| Compound | Space group | System | Theory | Remark | Result |
|---|---|---|---|---|---|
| hexagonal La2O3 | P-3m1 | Ca migration by the vacancy mechanism, path: the lowest for long-range travel within one plane, on La's site, paired with a vacancy of La, charge -4 | GGA-PBEsol | the pair may not be bound; a rival form or path lies close; not checked against measurements | minimum eigenvalue of ΔP_ij = P_ij(saddle) − ⟨P_ij(ground state)⟩, averaged over orientations, P being the elastic dipole tensor (positive for expansion) 0.3 eV; intermediate principal component of the activation elastic dipole, saddle point minus orientation-averaged ground state (positive if it expands the crystal) 5.7 eV; ΔP_max, largest principal elastic dipole of the transition state after subtracting the orientation-averaged ground-state dipole (positive for dilatation of the crystal) 16.8 eV |
| the reaction hfac* → CF2C(O)CHC(CF3)O* + F* on Al/Cu-terminated θ-CuAl2(101) | - | hfac: hexafluoroacetylacetonate | optB88-vdW//rev-vdW-DF2 | not checked against measurements; the surface itself rearranges | energy of reaction with all species adsorbed separately -1.32 eV |
| Si–O bond scission in Si(OH)3-OSiH3, a molecular model of SiO2, via acidic hydrolysis with H3O⁺ in water | - | 4 further explicit waters, etchant at 1 mol/L, associative path | LC-ωPBE-D3(BJ)/SMD//B3LYP-D4 | this method missed its lab check; in ωB97M-V/SMD it lies below a neighboring minimum, so is no barrier from that side; probably too high, as the hydronium must stay beside the bond | Gibbs free energy of the first transition state (Si-O bond formation) relative to the separated reactants at 25 °C 66.6 kJ mol⁻¹; ΔG‡(TS2, H transfer) measured from the separated reactants at 25 °C 80.1 kJ mol⁻¹ |
| Ir atom inserted into amorphous Na2Si2O5 | - | charge 0, mean over cells' lowest sites | r2SCAN meta-GGA | a learned potential made the glass | Bader charge of Ir -0.17 e; total spin moment M_tot 1 Bohr magnetons |
| Ge(100)(2×1) with two I atoms per dimer (one on each Ge) | - | etch step F2(g) → F (on a further I) + F (on a further I), with none of the surface's bonds parted, and I-I formed (the first reaction of F2 near the Ge-Ge dimer bond of (*Ge)2(*GeI)GeI), 1.28 nm² cell | HSE06-D3(BJ)//r2SCAN+rVV10 | its k-points omit Γ, so the gap may be too wide | calculated initial thin-slab band gap including surface states 1.51 eV; position of the slab's highest filled level prior to reaction, with the vacuum level set to zero -5.81 eV; lowest unoccupied level of the slab relative to the vacuum level before reaction -4.30 eV; calculated HOMO–LUMO gap of the thin slab with the reaction products adsorbed, including surface states 1.52 eV |
| otherwise clean InAs(111)B-2×2 | - | reaction C2H5* → H* + C2H4(g) (β-hydride elimination; the group's β H atom goes to a surface As atom that is bonded to its site) at two atoms of one trimer (As-C2H5 and bare As), 1.92 nm² cell | rev-vdW-DF2//r2SCAN+rVV10 | not checked against measurements; a higher saddle may lie on the way; other bonds change too; the forward barrier counts from a state in which a bond has already changed; the saddle covers only part of the step; the surface rearranged as it relaxed | reaction barrier referenced to the starting point of the path 1.61 eV; E_b,rev referenced to the adsorbed products 0.52 eV |
| rutile TiO2 codoped with 1 Zn_Ti and 2 Sb_Ti per 16 f.u. | - | lowest arrangement found, stress-free, space group Fmm2, the ideal rutile cell's axes a ≤ b, single domain at 0 K and fixed strain | DFT-LDA | the same calculation in r2SCAN+rVV10 missed its lab check; the rutile cell can't hold a distortion that may lower it; functionals disagree on whether it's polar; undoped rutile TiO2 comes out much too soft | differential permittivity along c averaged over fields from −1 to +1 MV/cm 207; field-induced polarization at 1 MV/cm along c (stiffer field polarity) 17.44 μC/cm2; stored energy per unit volume at 1 MV/cm applied along c in the stiffer sense 6.75 J/cm³; field-induced polarisation along c at 1 MV/cm, softer sense 19.03 μC/cm2; electrostatic energy density stored under a field of 1 MV/cm applied in the softer sense of the c axis 7.40 J/cm³ |
| reconstructed amorphous SiO2 with free OH, plus 4.1 HCl per nm² | - | recoil ejection of SiCl2 from the surface, kick along the outward normal to the group SiCl2 as a whole, which has 2 Si-O bonds to the surface and whose Si lies 1.29 Å below the highest atom, 1.45 nm² cell at 0 K | r2SCAN molecular dynamics | not checked against measurements; a learned potential made the glass | kinetic energy left in the outward centre-of-mass motion of SiCl2 once free of the surface, estimated for a recoil of 32.21 eV 11.99 eV; kinetic energy left in the outward centre-of-mass motion of SiCl2 once free of the surface, estimated for a recoil of 35.39 eV 18.79 eV |
| indium | I4/mmm, No. 139 | body-centred tetragonal structure, in shear on (011) along [100], other stresses relaxed | r2SCAN meta-GGA | in r2SCAN the structure is unstable, or nearly so, even before it's strained | separation of the neighboring indium atoms pulled apart most when sheared to 0% strain 3.401 Å; separation of the neighboring indium atoms pulled apart most when sheared to 1.4% strain 3.422 Å; separation of the neighboring indium atoms pulled apart most when sheared to 3.5% strain 3.460 Å; separation of the neighboring indium atoms pulled apart most when sheared to 5.2% strain 3.506 Å; separation of the neighboring indium atoms pulled apart most when sheared to 6.1% strain 3.531 Å; separation of the neighboring indium atoms pulled apart most when sheared to 7% strain 3.555 Å |
| (0001) face of beta-Si3N4 carrying 6.0 NH2 sites and 6.0 NH sites per nm² | - | band of the antisymmetric N-H stretch of NH2 bonded to Hf (the higher in wavenumber of 2 such; one mode per cell) at the reacting site before the step N-HfCl(NH2)2* + NH3 → N-Hf(NH2)3* + HCl (earlier: HfCl4 binds at N-H and loses Cl as HCl, then NH3 replaces the grafted group's Cl with NH2, releasing HCl (twice)), 1.5 nm² cell | GGA-PBEsol | - | d_avg of the bonds involved in the stretching mode 1.023 Å |
| adsorbate-free cubic-phase TaN(100) with structural distortion | - | surface Ta atom (bonded to 5 N, and to Se of the adsorbate; 0.6 Å below the adsorbate-free surface's top heavy atom) beside reacted H2Se (split into HSe (on Ta) and H (on N)), coverage 0.65 per nm² | r2SCAN ΔSCF on r2SCAN+rVV10 geometries | its lab check passed, but had no case like this; the thin slab distorts; the surface is metastable, as it has a lower form; the slab is probably too thin, so it may be 0.4 eV off; other products may be lower | XPS chemical shift of Ta 4f7/2 from the substrate component -0.22 eV; Ta 4f7/2 CLS in the initial-state approximation, relative to the substrate peak -0.24 eV; final-state component of the Ta 4f7/2 CLS (referenced to the substrate line) 0.02 eV |
| aqueous cleavage of the Zn-O bond of Zn(OH)(H2O)2-OZn(OH)(H2O)2 (a cluster model of an oxide of In, Ga, Zn or Sn, such as IGZO or ITO) by acid hydrolysis with H3O⁺ | - | 3 further explicit waters, etchant at 1 mol/L, hydrolysis | LC-ωPBE-D3(BJ)/SMD//B3LYP-D4 | this method missed its lab check; the metal has fewer neighbors than in many solids, so may react far more easily than its film; the metal may hold too few waters; ωB97M-V's barriers on metals are below measured ones; forms with a further bridge, which can be much lower, were left out | Δ‡G at 25 °C (greatest increase from the reactants or any preceding local minimum) 38.5 kJ mol⁻¹; log10(k_Eyring/s⁻¹) per bond at 25 °C with 1 mol/L etchant 6.0 |
| Zr-doped stepped Rh(211) (one dopant atom on the Rh site 2.2 Å below the surface) | - | - | RPBE on rescaled rev-vdW-DF2 geometries | the same calculation in rev-vdW-DF2 missed its lab check on pure metals | Zr_Rh defect formation energy with chemical potentials from solid Zr and solid Rh -2.48 eV; segregation energy relative to the equivalent site 4.5 Å below the surface (negative if this site is favored) -0.55 eV |
| gaseous HfF3(NMe2) | - | name: (dimethylamido)trifluorohafnium | G0W0@ωB97X-D3(BJ)//ωB97X-D3(BJ) | not checked against measurements | binding energy of occupied level 13 counted down from the HOMO, degenerate levels counted once 27.9 eV; binding energy of occupied level 14 counted down from the HOMO, degenerate levels counted once 35.3 eV; binding energy of occupied level 15 counted down from the HOMO, degenerate levels counted once 35.9 eV |
| MnCl2(10-14) | - | reaction Mn* + dmpe(g) → Mn(dmpe)* (dmpe = 1,2-bis(dimethylphosphino)ethane) at a top Mn atom (originally bonded to 5 Cl), 1.58 nm² cell | HSE06-D3(BJ)//r2SCAN+rVV10 | not checked against measurements | ΔE_uptake of the ligand -2.21 eV |
| pristine Mo(110) after an uptake of 28.6 H atoms nm⁻² | - | recoil ejection of MoH2 from the surface, kick along the outward normal to the group MoH2 as a whole, which has 6 Mo-Mo and 5 Mo-H bonds to the surface and whose Mo lies 1.59 Å below the highest atom, 0.84 nm² cell at 0 K | r2SCAN meta-GGA | - | avg. Bader charge (bonded Mo neighbors, pre-kick) 0.51 e |
| the reaction CH* → C* + H* on Si-terminated tetragonal WSi2(112) precovered with 4.8 F per nm² | - | 1.24 nm² cell | harmonic transition-state theory on r2SCAN+rVV10//rev-vdW-DF2 | the same calculation in rev-vdW-DF2 missed its lab check on clean surfaces' barriers; the surface itself rearranges | log10 k_f(200 °C) in s⁻¹ -5.6; log10 k_f(300 °C) in s⁻¹ -2.2; log10 k_f(400 °C) in s⁻¹ 0.1; log10 of the reverse rate coefficient in s⁻¹ per surface site at 300 °C, for unit coverages of the reacting species 7.2 |
| cubic Y2O3 | Ia-3 | Ti on Y's site, charge 0, spin 1/2, on the Y site with 6 O at a mean 2.28 Å, about S6 symmetry, nucleus: Ti with 6 O at 2.14 to 2.16 Å, part of the defect and with the most spin | PBEsol on HSE06 geometries | transition-metal guests' couplings missed their lab check; the orbital term is left out, and may be large | A_dip(⁴⁷Ti) (A∥ = A_iso + 2A_dip) -14.4 MHz |
| gaseous AlBr3(CO) | - | name: tribromo(carbonyl)aluminium | binary-encounter-Bethe (BEB) theory on G0W0 levels//ωB97X-D3(BJ) | this method missed its lab check | σ_max (total electron-impact ionization) 18.0 Å² |
| sphalerite-type cadmium telluride | - | vacant Cd site neighboring Te-site Br (Va_Cd–Br_Te), charge -1, atom: Te with 3 Cd at 2.77 to 2.79 Å, 2.5 Å from the defect | r2SCAN ΔSCF | such values missed their lab check, which had only other elements | Te 3d BE shift vs. pristine crystal -0.73 eV; initial-state contribution to the Te 3d core-level shift relative to the perfect crystal -0.74 eV; core-hole screening component of the tellurium 3d XPS chemical shift vs. the defect-free crystal 0.01 eV |
| (Li, Ti) co-doped layered hexagonal GaN with 2.08% Li and 4.17% Ti on the cation sites, layers held flat | - | stress-free, one quasi-random Ga45Ti2LiN48 cell | r2SCAN meta-GGA | not checked against measurements | energy relative to the wurtzite phase 425.2 meV per formula unit |
| solid In(C8H18PS2)3 (C8H18PS2 has SMILES CC(C)CP(=S)([S-])CC(C)C) | - | molecular crystal, space group R-3, 2 formula units per primitive cell | rev-vdW-DF2 | - | density 1.381 g/cm³; lattice constant a 14.400 Å; lattice constant c 29.842 Å; wavenumber of the softest optical mode at Γ 19 cm⁻¹ |
| SnS2 | P-3m1 | 1T polytype, in tension along [10-10], other stresses relaxed | r2SCAN+rVV10 | past the first instability in r2SCAN+rVV10 | shortest Sn–S bond length at peak stress among bonds present in the unstrained crystal 2.53 Å; largest separation of initially neighbouring tin and sulfur atoms at the highest stress reached 2.93 Å |
| second transition structure in the aqueous cleavage of the germanium-germanium bond of GeH2(GeH3)-GeH3 (a cluster model of germanium) by OH⁻ | - | 4 further explicit waters, etchant at 1 mol/L, direct path with no adduct; at this point: H transfer | ωB97M-V/SMD//B3LYP-D4 | - | intrinsic atomic orbital (IAO) charge on the Ge center 0.67 e; IAO atomic charge on the departing Ge atom -0.04 e |
| beta-gallium oxide | C2/m, No. 12 | Ga-site Au (Au_Ga), charge +1, spin 1/2, on the Ga site with 6 O at a mean 2.00 Å, about C1 symmetry, nucleus: O with 3 Ga at 1.92 to 2.15 Å and 1 Au at 2.03 Å, 2.03 Å from the atom with the most spin | HSE06 hybrid DFT | - | ¹⁷O A-tensor eigenvalue of smallest magnitude -7.30 MHz; ¹⁷O principal hyperfine coupling constant (middle by magnitude) -7.50 MHz; ¹⁷O A-tensor eigenvalue of largest magnitude -24.0 MHz; core contribution to the ¹⁷O Fermi contact term 4.10 MHz |
| amorphous In-Zn oxide (In:Zn = 1:3) | - | In atom (bonded to 5 O; 3.85 Å from the defect) at an O vacancy holding one H (charge -1; as H on metal; the missing O was bonded to 3 In and 1 Zn; nearest metals In at 1.6 Å, In at 2.0 Å, Zn at 2.3 Å, In at 2.7 Å and In at 3.6 Å) | HSE06 on r2SCAN geometries | such values missed their lab check, which had only other elements; a learned potential made the glass; it may ionize in a larger cell; metals trap two of the electrons, and in HSE06 such forms are almost never as stable as charge +1 | ¹¹⁵In quadrupole coupling C_Q (eQV_zz/h) 235 MHz |
| gaseous SnFBr2 | - | name: dibromofluorotin | binary-encounter-Bethe (BEB) theory on G0W0 levels//ωB97X-D3(BJ) | this method missed its lab check | σ_max (total electron-impact ionization) 12.9 Å² |
| isolated Sb adatom at the A step of stepped Os(0001) (square microfacet) | - | - | r2SCAN+rVV10 | - | ΔE(terrace → step foot) -1.264 eV |
| bond scission in SiCl3N(CH3)2* to give N(CH3)2* and SiCl3* on ZrSi2(021) with Si termination (axis convention c < a < b) | - | - | optB88-vdW//rev-vdW-DF2 | the same calculation in rev-vdW-DF2 missed its lab check; a lower path, on which other bonds change too, may exist; only an estimate, as no saddle converged | reaction barrier measured from the adsorbed reactant 1.42 eV; transition-state energy relative to the gas-phase reactant 0.61 eV |
| monoclinic ZrO2(001) hydroxylated to 7.5 bridged OH groups/nm² | - | surface O atom (bonded to H and 2 Zr, and to Hf of the adsorbate; 0.2 Å above the adsorbate-free surface's top heavy atom) beside the adsorbed product of the step O-Hf(C5H5)(NMe2)2* + H2O → O-Hf(C5H5)(NMe2)(OH)* + HNMe2 (earlier: HfCp(NMe2)3 binds at O-H and loses NMe2 as HNMe2), coverage 0.93 per nm² | HSE06 ΔSCF on r2SCAN+rVV10 geometries | its lab check passed, but had no case like this; the product may have lower forms | O 1s core ionization energy (relative to the vacuum level of the surface with no adsorbate, calibrated using one experimental peak) 537.30 eV; XPS chemical shift of O 1s from the substrate component 2.25 eV |
| AlTiN2 | I41/amd, No. 141 | Fe interstitial (Fe_i), an ordered alloy | RPBE on r2SCAN geometries | - | magnetic moment on the Fe atom 0.27 Bohr magnetons |
| N_Si–H complex near the Si(001)/Si3N4 interface | - | 2.1 Å into the Si from interface 1 | r2SCAN meta-GGA | one site in one model; one charge is only metastable; includes a wider rearrangement of the stack; the same calculation in HSE06 missed its lab check | defect level (+2/+1) above E_V of silicon -0.14 eV; defect level (+2/0) above E_V of silicon -0.54 eV; defect level (+1/0) above E_V of silicon -0.95 eV |